Calculated properties

| formula | symmetry | system | functional | result | expt. |
|---|---|---|---|---|---|
| Mg<sub>9</sub>Se<sub>8</sub>I<sub>2</sub> | P-3m1, #164 | - | r²SCAN+rVV10 | total (electronic + ionic) dielectric constant 12.9 | - |
| NbPb<sub>4</sub>Se<sub>2</sub> | P3m1, #156 | wavelength: 633, thickness: 10 | r²SCAN+rVV10, from the optical spectrum | free-carrier plasma energy 5.27 eV | - |
| MoReSi4 | P4/mmm | - | DFT (r2SCAN) | density ρ 8.28 g cm⁻³; formation energy with respect to competing phases 94 meV atom⁻¹; energy of cohesion 5.64 eV per atom; density of states at the Fermi level 0.32 per eV per atom | - |
| LaCo<sub>6</sub>Ni<sub>6</sub>B<sub>6</sub> | R-3m, #166 | - | PBEsol, Reuss's bound at 300 K | bulk modulus in the Reuss approximation at room temperature calculated with the PBEsol functional 223 GPa | - |
| rock-salt copper(I) iodide | - | - | hybrid DFT (HSE06) | theoretical band gap 0.87 eV | CuI (sphalerite, F-43m): band gap = 3.06 eV (298 K) |
| zinc-blende GaAs | F-43m | - | DFT (r2SCAN) | K<sub>0</sub> 72 GPa | bulk modulus = 74.8 GPa (single crystal, 300 K, from single-crystal elastic constants) |
| La2Ru4BP3 | P4mm | - | DFT (r2SCAN) | E<sub>f</sub> -1.02 eV per atom | - |
| TlAuO2 | Cmcm | - | hybrid DFT (HSE06) | theoretical lowest direct bandgap 2.69 eV | - |
| YRh<sub>2</sub>Zn<sub>3</sub> | Cmm2, #35 | - | DFT-PBEsol | min. optical phonon freq. (Γ point) 31 cm^-1; maximum phonon frequency ω<sub>max</sub> at the Gamma point (no NAC) 291 cm^-1; frequency ω for in-phase motion of yttrium and its periodic copies 105 cm^-1 | - |
| BaMn<sub>2</sub>Sb<sub>2</sub> | I4/mmm, #139 | - | r²SCAN+rVV10 | electron DOS mass 0.63 m₀; electron effective mass in the lightest direction 0.27 m₀; largest principal value of the conduction-band effective mass tensor 0.97 m₀; energy of the next band above the CBM at the same k-point, relative to the CBM 0.40 eV; DOS effective mass m<sub>d</sub>* for holes 2.06 m₀; minimum eigenvalue of the hole effective-mass tensor 0.37 m₀ | - |
| Tl<sub>2</sub>ZnSe<sub>2</sub> | P-4m2, #115 | - | r²SCAN+rVV10 | electron effective mass 0.25 m₀ | - |
| CaAgCl<sub>3</sub> | R3c, #161 | - | r²SCAN+rVV10 | total magnetic moment per atom 0.00 μ_B/atom | - |